Calculated properties

binary-encounter-Bethe (BEB) theory on G0W0 levels//ωB97X-D3(BJ) run on gaseous BEt3, name: triethylborane (remark: not checked against measurements) finished: electron energy at the peak of the ionization cross section = 71 eV
binary-encounter-Bethe (BEB) theory on G0W0 levels//ωB97X-D3(BJ) run on gaseous PH2(NEt2), name: (diethylamino)phosphine (remark: not checked against measurements) finished: electron energy at the peak of the ionization cross section = 70 eV
binary-encounter-Bethe (BEB) theory on G0W0 levels//ωB97X-D3(BJ) run on gaseous (SiH2O)3, name: cyclotrisiloxane (remark: not checked against measurements) finished: electron energy at the peak of the ionization cross section = 78 eV
binary-encounter-Bethe (BEB) theory on G0W0 levels//ωB97X-D3(BJ) run on gaseous SiH2(OiPr), name: dihydrido(isopropoxo)silicon (remark: not checked against measurements) finished: electron energy at the peak of the ionization cross section = 72 eV